Computed values

compound	case	method	remark	298 K enthalpy referenced to the isolated reactants [kJ/mol]
product complex of the gas-phase ligand exchange V(N(CH3)2)4 + AlH3 → VH(N(CH3)2)3 + AlH2(N(CH3)2)	doublet state	ωB97M-V//ωB97X-D3(BJ)	not checked against measurements	-145.6
complex of MoO<sub>2</sub>(CH<sub>3</sub>)Br with Ga(CH<sub>3</sub>)<sub>2</sub>Br formed when MoO<sub>2</sub>Br<sub>2</sub> and Ga(CH<sub>3</sub>)<sub>3</sub> exchange ligands in the gas phase	singlet state	PW6B95-D3(BJ)//ωB97X-D3(BJ)	not checked against measurements	-98.0
reactant complex of the gas-phase addition Mo((CH3)3CN)2Cl2 + CH3OH → Mo((CH3)3CNH)((CH3)3CN)(CH3O)Cl2	singlet state	PW6B95-D3(BJ)//ωB97X-D3(BJ)	not checked against measurements	-46.3
the product complex of the gas-phase protolysis Pt(MeCp)(CH3)3 + CH3CH2OH → Pt(CH3CH2O)(CH3)3 + MeCpH	singlet; MeCpH: 1-methylcyclopentadiene	ωB97M-V//ωB97X-D3(BJ)	not checked against measurements	68.7
IrCl₃···SiCl₃ pre-reaction complex for gas-phase abstraction leading to IrCl₂ + SiCl₄	quartet spin state	PW6B95-D3(BJ)//ωB97X-D3(BJ)	not checked against measurements; a run didn't converge; strong spin-orbit coupling is left out	-196.6
pre-reaction complex of the gas-phase insertion WO<sub>2</sub>Cl<sub>2</sub> + GeH<sub>2</sub> → WO<sub>2</sub>(GeH<sub>2</sub>Cl)Cl	singlet state	r2SCAN-D4//ωB97X-D3(BJ)	not checked against measurements	-105.2
reactant complex of the gas-phase abstraction Ru(CH3)Cp(CO)2 + O → Ru(CH2)Cp(CO)2 + OH	triplet state	r2SCAN-D4//ωB97X-D3(BJ)	not checked against measurements	-51.2
the reactant complex of the gas-phase protolysis AlH(CH3O)(CH3) + CH3OH → AlH(CH3O)2 + CH4	singlet	PW6B95-D3(BJ)//ωB97X-D3(BJ)	not checked against measurements	-81.8
reactant complex for gas-phase oxidative addition of H<sub>2</sub>O to Ru(CH<sub>2</sub>CHCH<sub>2</sub>)<sub>2</sub> to give RuH(CH<sub>2</sub>CHCH<sub>2</sub>)<sub>2</sub>(OH)	singlet state	PW6B95-D3(BJ)//ωB97X-D3(BJ)	not checked against measurements	-50.6
reactant complex of the gas-phase abstraction Al(CH3CH(CH3)O)(CH3)2 + O → Al(CH3CH(CH3)O)(CH2)(CH3) + OH	triplet state	r2SCAN-D4//ωB97X-D3(BJ)	not checked against measurements	-186.3
intermediate of the gas-phase ligand exchange YCp3 + AlCl3 → YCp2Cl + AlCpCl2	total spin 0, having both the existing and the new bonds	PW6B95-D3(BJ)//ωB97X-D3(BJ)	not checked against measurements	-123.4
intermediate of the gas-phase ligand exchange Mo(CH2CHCH2)Cp(CO)2 + GeH4 → MoHCp(CO)2 + GeH3CH2CHCH2	singlet state, reacting bonds present: old Mo–C and new Mo–H only	PBE0-D3(BJ)//ωB97X-D3(BJ)	not checked against measurements	81.5
complex of SnH<sub>4</sub> with AlH<sub>2</sub>(CH<sub>3</sub>) formed when SnH<sub>3</sub>(CH<sub>3</sub>) and AlH<sub>3</sub> exchange ligands in the gas phase	singlet state	ωB97M-V//ωB97X-D3(BJ)	not checked against measurements	-44.1
reactant complex of the gas-phase protolysis Si(CH3)2(N(CH3)2)(OCH3) + CH3OH → Si(CH3)(N(CH3)2)(OCH3)2 + CH4	singlet state	PBE0-D3(BJ)//ωB97X-D3(BJ)	not checked against measurements	-25.6
the product complex of the gas-phase ligand exchange MoOCl4 + Ga(CH3)3 → MoO(CH3)Cl3 + Ga(CH3)2Cl	singlet	ωB97M-V//ωB97X-D3(BJ)	not checked against measurements	-138.3
product complex of the gas-phase protolysis Mo((CH3)3CN)2(N(CH3)2)2 + N2H4 → Mo((CH3)3CN)2(N(CH3)2)(NH2NH) + HN(CH3)2	singlet state	PW6B95-D3(BJ)//ωB97X-D3(BJ)	not checked against measurements	-24.4
the reactant complex of the gas-phase abstraction W((CH3)3CN)2(N(CH3)2)2 + H → W(CH3C(CH2)(CH3)N)((CH3)3CN)(N(CH3)2)2 + H2	doublet	PBE0-D3(BJ)//ωB97X-D3(BJ)	not checked against measurements	-40.2
pre-reaction complex of the gas-phase ligand exchange WO<sub>2</sub>Cl<sub>2</sub> + Ga(CH<sub>3</sub>)<sub>3</sub> → WO<sub>2</sub>(CH<sub>3</sub>)Cl + Ga(CH<sub>3</sub>)<sub>2</sub>Cl	singlet state	r2SCAN-D4//ωB97X-D3(BJ)	not checked against measurements	-21.7
the reactant complex of the gas-phase protolysis Ti(N(CH3)2)2Cl2 + CH3OH → Ti(N(CH3)2)(CH3O)Cl2 + HN(CH3)2	singlet	ωB97M-V//ωB97X-D3(BJ)	not checked against measurements	-41.3
complex of Rh(CH<sub>3</sub>)F<sub>5</sub> with Ga(CH<sub>3</sub>)<sub>2</sub>F formed when RhF<sub>6</sub> and Ga(CH<sub>3</sub>)<sub>3</sub> exchange ligands in the gas phase	quartet PES	PBE0-D3(BJ)//ωB97X-D3(BJ)	not checked against measurements	-466.9
an intermediate of the gas-phase oxidative addition Mo(CO)5 + GeH4 → MoH(GeH3)(CO)5	singlet, with both the old and the new bonds	ωB97M-V//ωB97X-D3(BJ)	not checked against measurements	-80.2
reactant complex of the gas-phase protolysis Rh(hfac)(CO)2 + (CH3)3CNH2 → Rh((CH3)3CNH)(CO)2 + Hhfac	singlet; Hhfac: hexafluoroacetylacetone (enol), hfac: hexafluoroacetylacetonate	ωB97M-V//ωB97X-D3(BJ)	not checked against measurements	-46.8
the reactant complex of the gas-phase oxidative addition Co(CO)3 + CH3OH → CoH(CH3O)(CO)3	doublet	r2SCAN-D4//ωB97X-D3(BJ)	not checked against measurements	-58.7
intermediate local minimum on the potential energy surface of the gas-phase protolysis Ta(OH)<sub>2</sub>Br<sub>3</sub> + H<sub>2</sub>O → Ta(OH)<sub>3</sub>Br<sub>2</sub> + HBr	singlet PES, new Ta–O bond alongside the initial H–O bond, without any other reacting bonds	r2SCAN-D4//ωB97X-D3(BJ)	not checked against measurements	-17.2
reactant complex of the gas-phase ligand exchange Sb(N(CH3)2)3 + BH3 → SbH(N(CH3)2)2 + BH2N(CH3)2	singlet state	ωB97M-V//ωB97X-D3(BJ)	not checked against measurements	-156.7
pre-reaction complex of the gas-phase ligand exchange Hf(CH<sub>3</sub>)<sub>3</sub>F + Al(CH<sub>3</sub>)<sub>3</sub> → Hf(CH<sub>3</sub>)<sub>4</sub> + Al(CH<sub>3</sub>)<sub>2</sub>F	singlet state	ωB97M-V//ωB97X-D3(BJ)	not checked against measurements	-74.3
complex of RhH<sub>2</sub>Cl with AlH<sub>2</sub>Cl formed when RhHCl<sub>2</sub> and AlH<sub>3</sub> exchange ligands in the gas phase	triplet state	r2SCAN-D4//ωB97X-D3(BJ)	not checked against measurements	-223.1
reactant complex of the gas-phase protolysis Rh(EtCp)(CO)2 + HCOOH → Rh(HCOO)(CO)2 + EtCpH	singlet; EtCpH: 1-ethylcyclopentadiene	r2SCAN-D4//ωB97X-D3(BJ)	not checked against measurements	-32.0
reactant complex of the gas-phase ligand exchange W((CH3)3CN)2(N(CH3)2)2 + AlH3 → WH((CH3)3CN)2(N(CH3)2) + AlH2(N(CH3)2)	singlet state	PW6B95-D3(BJ)//ωB97X-D3(BJ)	not checked against measurements	-152.1
product complex of the gas-phase protolysis MnCp2 + HCl → MnCpCl + CpH	sextet	PBE0-D3(BJ)//ωB97X-D3(BJ)	not checked against measurements; a ground state's spin is unsure	-88.7
exit-channel complex of the gas-phase ligand exchange PtCl₂(CO)₂ + Al(N(CH₃)₂)3 → Pt(N(CH₃)₂)Cl(CO)₂ + Al(N(CH₃)₂)2Cl	spin multiplicity 1	r2SCAN-D4//ωB97X-D3(BJ)	not checked against measurements	-159.9
intermediate of the gas-phase abstraction IrF6 + GeH3 → IrF5 + GeH3F	triplet, with both the old and the new bonds, off the path	PW6B95-D3(BJ)//ωB97X-D3(BJ)	not checked against measurements; strong spin-orbit coupling is left out	-348.6